clean Mo(110) vs. amorphous HfO₂ with 6.7 OH/nm², initial uptake of trimethylindium with no inhibitor, precursor supplied at 10 Pa by transition-state theory on rev-vdW-DF2//r2SCAN+rVV10 (no better than guessing on published processes) (remark: this method missed its lab check on sticking probabilities; first steps on ideal surfaces, not a film's selectivity; one patch of a glass that a learned potential made; this approach missed its lab check on selectivity; uptake on Mo(110) may be too high) => log10 of the Mo(110)/HfO₂ uptake rate ratio at 150 °C 0.0, log10 of the Mo(110)/HfO₂ uptake rate ratio at 250 °C 0.5, log10 of the Mo(110)/HfO₂ uptake rate ratio at 350 °C 1.2